{"compound": "W8Cr", "space_group": "I4/mmm", "method": "HSE06 hybrid DFT", "remark": "doubtful: it includes the strain energy of another functional's geometry", "energy of formation [eV/atom]": 0.1}
{"compound": "BaSrAg2Sb2Se6", "space_group": "Pm", "method": "r2SCAN meta-GGA", "energy of formation [eV/atom]": -0.9}
{"compound": "Zr3Ta3NiGe2", "space_group": "P-62m", "method": "OFR2", "remark": "doubtful: it includes the strain energy of another functional's geometry", "energy of formation [eV/atom]": -0.3}
{"compound": "TiCuGeSi", "space_group": "P4/nmm", "method": "GGA-PBEsol", "energy of formation [eV/atom]": -0.5}
{"compound": "ordered Sn0.8Ge0.2Te", "space_group": "R-3m", "method": "mBEEF", "remark": "doubtful: it includes the strain energy of another functional's geometry", "energy of formation [eV/atom]": -0.2}
{"compound": "YbAu3", "space_group": "Pmmn", "method": "r2SCAN meta-GGA", "remark": "doubtful", "energy of formation [eV/atom]": -0.7}
{"compound": "BaMg2P2O8", "space_group": "R-3", "method": "GGA-PBEsol", "energy of formation [eV/atom]": -2.8}
{"compound": "Cr12FeRu2", "space_group": "I4/m", "method": "TM", "remark": "doubtful: it includes the strain energy of another functional's geometry", "energy of formation [eV/atom]": 0.1}
{"compound": "K3Na3Cd3SnPb2S12", "space_group": "C2", "method": "GGA-PBEsol", "remark": "doubtful: it relaxed to a cell whose proportions differ from the given one's by over 8%", "energy of formation [eV/atom]": -0.7}
{"compound": "Ta2MoWSi2C6", "space_group": "Cm", "method": "HSE06 hybrid DFT", "energy of formation [eV/atom]": 0.2}
{"compound": "HfTa2Rh3Zn6", "space_group": "Cmm2", "method": "PET-MAD-S 1.6 (machine-learned potential)", "energy of formation [eV/atom]": -0.3}
{"compound": "Tl2LiAgI2Cl2", "space_group": "Pmm2", "method": "GGA-PBEsol", "energy of formation [eV/atom]": -0.9}
{"compound": "MgNi2Al", "space_group": "Fm-3m", "method": "PET-OMat-S (machine-learned potential)", "energy of formation [eV/atom]": -0.4}
{"compound": "Rh2Pt", "space_group": "P-3m1", "method": "optB86b-vdW", "energy of formation [eV/atom]": 0.0}
{"compound": "Rh6NiPt", "space_group": "Cmmm", "method": "r2SCAN+rVV10", "energy of formation [eV/atom]": 0.0}
{"compound": "WPO4F", "space_group": "C2/c", "method": "rMS-RPBEl", "remark": "doubtful: it includes the strain energy of another functional's geometry", "energy of formation [eV/atom]": -1.7}
{"compound": "SrCa3Zr4N8", "space_group": "C2/m", "method": "r2SCAN meta-GGA", "energy of formation [eV/atom]": -1.5}
{"compound": "Ta2W3CrN6", "space_group": "C2/m", "method": "r2SCAN meta-GGA", "energy of formation [eV/atom]": -0.6}
{"compound": "Cs6K4AgAuBi4", "space_group": "C2/m", "method": "DFT-LDA", "remark": "doubtful: it includes the strain energy of another functional's geometry", "energy of formation [eV/atom]": -0.4}
{"compound": "As9Se2S4", "space_group": "P-1", "method": "vdW-DF-C09", "remark": "doubtful: it includes the strain energy of another functional's geometry", "energy of formation [eV/atom]": -0.2}
{"compound": "MnFe5Ni", "space_group": "R3m", "method": "r2SCAN meta-GGA", "energy of formation [eV/atom]": 0.1}
{"compound": "Cu3Ag4AuAl", "space_group": "Cm", "method": "SG4", "remark": "doubtful: it includes the strain energy of another functional's geometry", "energy of formation [eV/atom]": 0.0}
{"compound": "Cr3W2", "space_group": "C2/m", "method": "MACE-MPA-0 (machine-learned potential)", "energy of formation [eV/atom]": 0.1}
{"compound": "MgZnSnO4", "space_group": "Imma", "method": "AM05", "remark": "doubtful: it includes the strain energy of another functional's geometry", "energy of formation [eV/atom]": -1.9}
{"compound": "Ag8SbAs2", "space_group": "C2/m", "method": "DFT-LDA", "remark": "doubtful: it includes the strain energy of another functional's geometry", "energy of formation [eV/atom]": 0.2}
{"compound": "BaAuO2", "space_group": "R-3m", "method": "GGA-PBEsol", "remark": "doubtful: two programs disagree under PBEsol", "energy of formation [eV/atom]": -1.4}
{"compound": "Sc4P2SeS", "space_group": "C2/c", "method": "HSE06 hybrid DFT", "energy of formation [eV/atom]": -1.9}
{"compound": "Ag4Hg2Sn2SeS7", "space_group": "P1", "method": "GGA-PBEsol", "energy of formation [eV/atom]": -0.2}
{"compound": "BaH2O7Br2", "space_group": "C2/c", "method": "r2SCAN meta-GGA", "energy of formation [eV/atom]": -0.9, "measured": "formation enthalpy = -1003 kJ/mol (monoclinic)"}
{"compound": "Sr2Sc4SO7", "space_group": "C2/m", "method": "GGA-PBEsol", "energy of formation [eV/atom]": -3.2}
{"compound": "Ba2NiGe", "space_group": "R3m", "method": "r2SCAN meta-GGA", "energy of formation [eV/atom]": -0.4}
{"compound": "Cs4Na4Tl4BiSb3", "space_group": "R3m", "method": "r2SCAN meta-GGA", "energy of formation [eV/atom]": -0.4}